Simulation summary

When hexagonal NbPd3Ge2 (P6_3/mmc) (on the lattice of NbNi3Ge2) is calculated with DFT-PBEsol, the density of states within about 0.4 eV of the Fermi level is 0.581 states/eV per atom.
When CsUTiTe5 (Pmma) is calculated with PBEsol+SOC, the density of states within about 0.4 eV of the Fermi level is 0.857 states/eV per atom, the largest spin moment on one atom is 1.374 μB and the largest orbital moment on one atom, in size is 1.979 μB.
We ran rev-vdW-DF2 on tetragonal YCu2Sc2Te2O4 (I4/mmm) (on the lattice of YCu2Bi2Te2O4) and found that its density of states within about 0.4 eV of the Fermi level is 0.149 states/eV per atom.
When cubic LiZrPdTl (P-43m) is calculated with DFT-HSE06, the density of states within about 0.4 eV of the Fermi level is 0.233 states/eV per atom.
We ran OFR2 on hexagonal U2Ni3Al (P6_3/mmc) and found that its density of states within about 0.4 eV of the Fermi level is 1.343 states/eV per atom, its spin polarisation near the Fermi level is 11.53 % and its largest spin moment on one atom is 1.124 μB.
We ran TASK on Sb6SeS5 (P1) (at 0.5 GPa) and found that its density of states within about 0.4 eV of the Fermi level is 0.062 states/eV per atom.
When W5MoN6 (P3m1) (-1% biaxial strain in the (0001) plane) is calculated with BEEF-vdW, the density of states within about 0.4 eV of the Fermi level is 0.684 states/eV per atom, the energy relative to the unstrained cell is 3.431 meV/atom and the mean in-plane stress, positive in tension is -4.501 GPa.
When rhombohedral ordered Ge2.5Si2.5C2 (R3m) (at 4 GPa) is calculated with DFT-r2SCAN, the density of states within about 0.4 eV of the Fermi level is 0.165 states/eV per atom.
We ran BLYP on rhombohedral Ag9Al5Ga (R3) (remark: doubtful) and found that its density of states within about 0.4 eV of the Fermi level is 0.262 states/eV per atom.
We ran SG4 on monoclinic V9MoW (Cm) and found that its density of states within about 0.4 eV of the Fermi level is 1.362 states/eV per atom.
We ran DFT-HSE06 on trigonal In5AlN4P2 (P3m1) and found that its density of states within about 0.4 eV of the Fermi level is 0.058 states/eV per atom.
We ran vdW-DF-cx on orthorhombic InNbBr5 (Imma) and found that its density of states within about 0.4 eV of the Fermi level is 0.811 states/eV per atom.